With r2SCAN meta-GGA, we obtain for rhombohedral In₆TeO₁₂ (R3̄, No. 148) a density of 7.16 g/cm³, an energy above competing phases of 4 meV/atom and a cohesive energy of 4.39 eV/atom.

Calculations on O1-cobalt(IV) oxide (P3̄m1, No. 164) with r2SCAN+U yield a density of 4.80 g/cm³ and an energy above competing phases of 187 meV/atom.

Calculations on tetragonal Ni₂ZrP₂ (I4/mmm, No. 139) with r2SCAN meta-GGA yield a density of 6.97 g/cm³, an energy above competing phases of 101 meV/atom, a cohesive energy of 5.26 eV/atom and a states at Fermi level of 0.30 per eV per atom.

With GGA-PBEsol, we obtain for orthorhombic Ag₃ICl₂ (Cmcm, No. 63) a density of 6.35 g/cm³.

Calculations on monoclinic AlInS₂ (C2/c, No. 15) with r2SCAN+rVV10 yield a density of 3.60 g/cm³, an energy above competing phases of 62 meV/atom and a cohesive energy of 4.08 eV/atom.

With r2SCAN meta-GGA, we obtain for monoclinic AlInCu₂O₄ (C2/c, No. 15) a density of 5.92 g/cm³, an energy above competing phases of 56 meV/atom and a cohesive energy of 4.91 eV/atom.

With r2SCAN meta-GGA, we obtain for trigonal Sn₂AgPd (P3̄m1, No. 164) a density of 8.69 g/cm³, an energy above competing phases of 46 meV/atom, a cohesive energy of 3.56 eV/atom and a states at Fermi level of 0.34 per eV per atom.

Calculations on hexagonal Pt₅Pr (P6/mmm, No. 191) with r2SCAN meta-GGA yield a density of 16.70 g/cm³, an energy above competing phases of -70 meV/atom and a states at Fermi level of 0.68 per eV per atom.

Calculations on rhombohedral Rh₃Sr₂Ge (R3̄m, No. 166) with r2SCAN meta-GGA yield a density of 8.11 g/cm³, an energy above competing phases of 9 meV/atom, a cohesive energy of 4.48 eV/atom and a states at Fermi level of 0.49 per eV per atom.

Calculations on Rh3Be2Ge (P-3m1) with r2SCAN meta-GGA yield a density of 9.45 g/cm³, an energy above competing phases of -10 meV/atom, a cohesive energy of 5.31 eV/atom and a states at Fermi level of 0.17 per eV per atom.

Calculations on anti-CdCl2-type cesium monoxide (R3̄m, No. 166) with r2SCAN+rVV10 yield a density of 4.89 g/cm³, an energy above competing phases of -151 meV/atom and a cohesive energy of 2.66 eV/atom. Experiment gives Cs2O (R-3m) a density of 4.65 g/cm³ (hexagonal, 298 K) and a cohesive energy of 2.58 eV per atom (heats of formation).

Calculations on monoclinic RhTcNb₂As₂ (P2₁/m, No. 11) with r2SCAN meta-GGA yield a density of 9.57 g/cm³, an energy above competing phases of 40 meV/atom, a cohesive energy of 5.62 eV/atom and a states at Fermi level of 0.36 per eV per atom.

With r2SCAN meta-GGA, we obtain for orthorhombic Pt₃ScB (Cmm2, No. 35) a density of 14.41 g/cm³, an energy above competing phases of 13 meV/atom, a cohesive energy of 6.33 eV/atom and a states at Fermi level of 0.28 per eV per atom.

Calculations on Zr2Au (I4/mmm) with r2SCAN+rVV10 yield a density of 10.04 g/cm³, an energy above competing phases of 3 meV/atom, a cohesive energy of 5.71 eV/atom and a states at Fermi level of 0.41 per eV per atom.

With r2SCAN meta-GGA, we obtain for cubic silver(I) phosphate a density of 6.37 g/cm³, an energy above competing phases of 12 meV/atom and a cohesive energy of 4.14 eV/atom. Experimentally, Ag3PO4 (P-43n) has a density of 6.37 g/cm³ (cubic, 298 K).

Calculations on cubic RhBiTe (P2₁3, No. 198) with r2SCAN meta-GGA yield a density of 10.31 g/cm³, an energy above competing phases of -73 meV/atom and a cohesive energy of 3.75 eV/atom. Experiment gives RhBiTe (pyrite type) a density of 10.61 g/cm³ (298 K, X-ray density).

With r2SCAN meta-GGA, we obtain for Cs3SbO4 (P21/m) a density of 4.78 g/cm³, an energy above competing phases of -168 meV/atom and a cohesive energy of 3.70 eV/atom.

Calculations on tetragonal Sc₄Ra₅O₁₁ (I4/mmm, No. 139) with r2SCAN meta-GGA yield a density of 7.18 g/cm³, an energy above competing phases of 23 meV/atom and a cohesive energy of 5.98 eV/atom.

With GGA-PBE, we obtain for antiperovskite Sr3SnO (Pm-3m) a density of 4.77 g/cm³, an energy above competing phases of -44 meV/atom, a cohesive energy of 3.73 eV/atom and a states at Fermi level of 0.01 per eV per atom. In the lab, it shows a density of 4.78 g/cm³ (perovskite type).

Calculations on Sc3NiC4 (Immm) with r2SCAN meta-GGA yield a density of 4.52 g/cm³, an energy above competing phases of -11 meV/atom, a cohesive energy of 6.44 eV/atom and a states at Fermi level of 0.21 per eV per atom.

Calculations on hexagonal CsBr₂F (P6̄m2, No. 187) with r2SCAN meta-GGA yield a density of 3.20 g/cm³ and an energy above competing phases of 31 meV/atom.

Calculations on CuAlSnTe4 (I-4) with r2SCAN+rVV10 yield a density of 5.51 g/cm³, an energy above competing phases of 9 meV/atom and a cohesive energy of 3.35 eV/atom.

Calculations on Li5SiN3 (C2/m) with r2SCAN meta-GGA yield a density of 2.24 g/cm³, an energy above competing phases of -77 meV/atom and a cohesive energy of 3.89 eV/atom. Measurements on Li5SiN3 (cubic, Ia-3) find a density of 2.23 g/cm³.

Calculations on rhombohedral Mg₃O₄H₂ (R3̄m, No. 166) with r2SCAN meta-GGA yield a density of 3.02 g/cm³, an energy above competing phases of 15 meV/atom and a cohesive energy of 4.70 eV/atom.